DFT results

Within HSEsol, a two-dimensional (2D) nanosheet of WSe₂ is found to have a VBM depth below vacuum of 5.58 eV.
Within SCAN, RhNiCu [I4mm] is found to have a total magnetic moment per atom of 0.53 Bohr magnetons per atom.
Within SevenNet-l3i5 (machine-learned potential), AlSc₂N₃ [R3] (remark: without LO-TO splitting) is found to have a highest phonon wavenumber at q = 0 (without LO–TO splitting) of 661 cm-1.
Within optB88-vdW, NbAl5 [P6322] is found to have a calculated energy gap of 0.00 eV.
WO3 [P4/nmm] was studied in DFT-PBEsol, where its Hill shear modulus equals 99.10 GPa, its VRH Young's modulus equals 252.1 GPa, its total-energy difference E − E_P6/mmm equals -18.73 meV per atom, its Poisson's ratio (Voigt–Reuss–Hill average) equals 0.272 and its vL (polycrystal) equals 6.770 km s⁻¹.
Within DFT-PBEsol, PtCo₂Fe [Pmm2] is found to have an a-axis length of 2.627 angstrom, a unit-cell parameter b of 4.139 angstrom, a lattice parameter c of 4.391 angstrom, a mass density of 12.83 g cm⁻³, an average nearest-neighbor distance of 2.506 angstrom and a minimum first-shell coordination distance d_min of Fe of 2.470 angstrom.
A two-dimensional (2D) nanosheet of PbO (+1% equibiaxial in-plane strain) was studied in MACE-MPA-0 (machine-learned potential), where its E(ε) − E(0) equals 1.242 meV per atom and its mean in-plane 2D stress (positive = tensile) equals 0.452 N/m.
SnPb₄S₃Se₂ [I4mm] was studied in LAK, where its electron effective mass m* equals 0.22 m0.